Computed values

## amorphous InGaZnO4 (a-InGaZnO4), O atom (bonded to 2 In, 1 Ga and 1 Zn; 2.31 Å from the defect) at interstitial H (charge +1; as a hydroxyl; nearest metals Zn at 2.4 Å, Ga at 2.5 Å, In at 2.8 Å, In at 2.9 Å and Zn at 2.9 Å)
HSE06 on r²SCAN geometries results
remark: such values missed their lab check; a learned potential made the glass; includes a lasting rearrangement of the glass
C_Q(¹⁷O): -3.57 MHz

## (101) surface of α-cristobalite SiO2 with a single-silanol density of 4.9 nm⁻², N atom (in C12H34HfN4; bonded to 2 C and Hf; one of 2 alike) of reacted Hf(NEtMe)4 (turned into C12H34HfN4 (with H2 from the slab, on O)), coverage 0.61 per nm²
r²SCAN ΔSCF on r²SCAN+rVV10 geometries results
remark: not checked against measurements; other products may be lower
N 1s binding energy shift vs. N bound to 2 C and Hf in gaseous TEMAH: 1.04 eV
N 1s core-level shift in the initial-state approximation, referenced to N bonded to 2 C and one Hf in the free Hf(NEtMe)4 molecule: 1.60 eV
relaxation contribution to the N 1s chemical shift, referenced to N bonded to 2 C and one Hf in the free Hf(NEtMe)4 molecule: -0.56 eV

## hydroxylated m-HfO2(-111) (2.3 terminal OH nm⁻², 2.3 bridging OH nm⁻²), reaction O-Hf(NEtMe)3* → O-HfH(NEtMe)2* + MeN=CHMe (β-hydride elimination; following O-H* + Hf(NEtMe)4 → O-Hf(NEtMe)3* + HNEtMe; the grafted Hf is bonded to two O of the surface), 1.31 nm² cell
transition-state theory on rev-vdW-DF2//r²SCAN+rVV10 results
remark: not checked against measurements; the products lie above the transition state
log10(k/s⁻¹) at 100 °C: -11.3
log10(k/s⁻¹) at 200 °C: -6.1
log10(k/s⁻¹) at 300 °C: -2.8
log10(k/s⁻¹) at 400 °C: -0.4